Calculated properties

[PBEsol] TaNb2C3 [C2/m], C2/m order with 39% unlike pairs: density of states within about 0.4 eV of the Fermi level = 0.435 states/eV per atom, energy relative to the C2/m order with 44% unlike pairs = 0.216 meV/atom
[MACE-MPA-0+D3(BJ) (machine-learned potential)] trigonal AlInCu2O4 [P-3m1, No. 164], uniaxial [1-100] strain of +3.6%: lowest optical phonon at the zone centre (negative if imaginary) = 45.02 cm⁻¹
[HSE06] VBiBr6, atomically thin sheet, uniaxial strain of +3% parallel to the shortest primitive vector: theoretical band gap = 2.32 eV
[PBE+D3] tetragonal CsPbI3 (caesium lead triiodide) [I4/mcm, No. 140]: electron effective mass = 0.18 electron masses
[LDA] rhombohedral BVCSi [R3m, No. 160]: density of states within about 0.2 eV of the Fermi level = 0.450 states/eV per atom, mean Fermi velocity = 3.303 10⁵ m/s
[r2SCAN+rVV10] rhombohedral Zr4HfCN4 [R-3m, No. 166], uniaxial [0001] strain of +4.5%: density of states within about 0.2 eV of the Fermi level = 0.269 states/eV per atom
[LDA] tetragonal ZnSnO2 [P-4m2, No. 115]: density of states within about 0.2 eV of the Fermi level = 0.082 states/eV per atom
[PBEsol] trigonal Ti2HfN3 [P-3m1, No. 164]: lattice constant a = 3.059 Å, lattice constant c = 7.423 Å, density = 8.733 g/cm³, mean distance to the nearest neighbour = 2.143 Å, shortest distance from N to its first shell of neighbours = 2.118 Å, longest distance from N to its first shell of neighbours = 2.199 Å
[PET-OMat-S (machine-learned potential)] trigonal TiZrHfN3 [P3m1, No. 156], biaxially strained by +0.5% in the (0001) plane: volume = 11.2 Å³ per atom
[PET-OMAD-S+D3(BJ) (machine-learned potential)] monoclinic TaAs2 (tantalum diarsenide) [C2/m, No. 12], under biaxial strain of +1.6% in the (010) plane, other dimensions fixed: lowest optical phonon at the zone centre (negative if imaginary) = 118.8 cm⁻¹
[LDA] orthorhombic Ti2ZrPb3O9 [Cmmm, No. 65]: hole mass (harmonic mean over directions) = 0.444 m_e
[PBE+U] rhombohedral Fe3Li2AsO8 [R-3m, No. 166]: largest spin moment on one atom = 4.290 μB